Calculated properties

Task: estimate the PBEsol result for a Ga_Si center (site 5 of 6) in monoclinic MoSi3C4 (Cm) (on 1 of 12 sublattice sites) (remark: doubtful: it includes the strain energy of another functional's geometry).
Answer: substitution energy E_sub 1.36 eV

Task: estimate the PBE result for tetragonal HfZrO4(1 0 0) (I-4m2) (slab thickness = 6.0 Å).
Answer: surface energy σ 0.93 J/m²

Task: estimate the PBE+D3(BJ) result for orthorhombic Mo2S3Se (Pmn2_1).
Answer: unit-cell edge length a 3.179 Å, lattice constant b 12.28 Å and c lattice constant 5.499 Å

Q: What does PBEsol give for trigonal Ga3P2As (P3m1)?
A: The enthalpy of formation is -0.37 eV atom⁻¹.

Task: estimate the SevenNet-l3i5 (machine-learned potential) result for a Ge_C center (next to 6 Ta) in monoclinic Ta2TiC3 (C2/m) (-0.75% biaxial strain in the (11-20) plane (cubic {110}), 1 in 12 substituted).
Answer: substitution energy E_sub 3.63 eV

Q: What does r2SCAN give for a 2D slab of GeSb2S2Te2 (remark: doubtful)?
A: The ionization potential (IP) is 5.09 eV.

Task: estimate the PBEsol result for tetragonal TiAu2(1 1 0) (I4/mmm) (slab thickness = 4.8 Å).
Answer: maximum local spin moment 0.001 Bohr magnetons

Q: What does revPBE+D3(BJ) give for cubic CdF2(1 1 1) (slab thickness = 19.0 Å) (remark: doubtful: it includes the strain energy of another functional's geometry)?
A: The surface energy σ is 0.52 J/m².